When CsKHCl (P4mm) (+1.2% uniaxial strain along [001]) is calculated with DFT-PBEsol, the lowest optical phonon frequency at Γ (imaginary shown as negative) is 41.11 cm-1, the mean clamped-ion dielectric constant is 2.625, the directionally averaged long-wavelength refractive index is 1.620 and the extraordinary minus ordinary refractive index is -0.045.